Calculated properties

the Pt4InSb(010) surface (C2/m, no. 12) (5.9 Å film) was studied in r2SCAN (remark: doubtful: it includes the strain energy of another functional's geometry), where its surface energy equals 1.4 J/m^2. A phosphorus substitutional on sulfur in a sheet of MoS2 (molybdenum disulfide) (4.17% P) was studied in PBEsol, where its distance between the outermost atomic planes equals 3.114 angstrom, its average bond length at the dopant site (3 nearest neighbors) equals 2.379 angstrom and its change in the in-plane area per atom equals 0.669 %. Hf3Nb5C8 (Amm2, no. 38) was studied in PET-MAD-S 1.6 (machine-learned potential), where its ΔH_f equals -0.9 eV/atom. A niobium substitutional on titanium (site 1 of 2) in ordered Hf0.25Zr0.25Ti0.5Se2 (Pmm2, no. 25) (1 in 4) was studied in vdW-DF-cx (remark: doubtful), where its M_tot per cell equals 0.056 Bohr magnetons and its highest spin magnetic moment among all atomic sites equals 0.040 Bohr magnetons.